Simulation summary

* Zn2Fe4HfGe in #123: GGA-PBEsol (remark: doubtful: it relaxed to a cell whose proportions differ from the given one's by over 8%) aggregate shear-wave velocity V_S 2.840 km s⁻¹, Debye temperature from elastic constants 408.5 K
* Sc4CSeS2 in #74, Imma chemical order, 62% hetero-pairs: PET-OMAD-S (machine-learned potential) aggregate shear-wave velocity V_S 4.094 km s⁻¹, Debye temperature from elastic constants 529.2 K
* Zr3IrCoNiAl3 in P-62m: SevenNet-0 (machine-learned potential) aggregate shear-wave velocity V_S 1.613 km s⁻¹, Debye temperature from elastic constants 213.7 K
* CoIrZrMg in #215: MACE-MPA-0 (machine-learned potential) aggregate shear-wave velocity V_S 2.432 km s⁻¹, Debye temperature from elastic constants 319.9 K
* Al4Cr in #87, magnetic ordering: ferromagnetic: GGA-PBEsol aggregate shear-wave velocity V_S 2.770 km s⁻¹, Debye temperature from elastic constants 384.3 K
* Sn2HfGeO8 in #65: r2SCAN meta-GGA aggregate shear-wave velocity V_S 3.821 km s⁻¹, Debye temperature from elastic constants 562.2 K
* PtCo2Ni9 in P4/mmm, at 4 GPa: r2SCAN meta-GGA aggregate shear-wave velocity V_S 3.118 km s⁻¹, Debye temperature from elastic constants 468.6 K
* CuV3 in #65: r2SCAN meta-GGA aggregate shear-wave velocity V_S 2.930 km s⁻¹, Debye temperature from elastic constants 419.8 K
* Pd in Fm-3m: r2SCAN meta-GGA aggregate shear-wave velocity V_S 1.873 km s⁻¹, Debye temperature from elastic constants 255.9 K; vs experiment: transverse speed of sound = 2.005 km/s (cubic, 0 K), Debye temperature = 275 K (fcc, 298 K, calorimetric)
* ZnCu2GeTe3Se in #38, Cm chemical order, 42% hetero-pairs: SevenNet-l3i5 (machine-learned potential) aggregate shear-wave velocity V_S 1.815 km s⁻¹, Debye temperature from elastic constants 203.2 K
* AlZnSc2 in #123: HSE06 hybrid DFT aggregate shear-wave velocity V_S 3.655 km s⁻¹, Debye temperature from elastic constants 451.5 K
* CuPt12Mn3 in #123: GGA-PBEsol aggregate shear-wave velocity V_S 2.325 km s⁻¹, Debye temperature from elastic constants 318.7 K